Calculated properties

Compound, Symmetry, Case, Method, Remark, Substitution energy [eV]
tantalum disulphide (TaS2), R-3m, "Li_Ta, 1/8 substitution", BEEF-vdW, doubtful: it includes the strain energy of another functional's geometry, 1.05
Bi2 K1 Rb1 Sn2, P3m1, "Te_Bi (site 2 of 2), 1/8 substitution", HSE06, doubtful, -0.18
Hf1 Mg2 N4 Zr1, P2/m, "Bi_Zr, 1/4 substitution", HSE06, -, 8.21
kotulskite (palladium monotelluride), -, "Br_Te, 1/16 substitution", r2SCAN, -, 0.09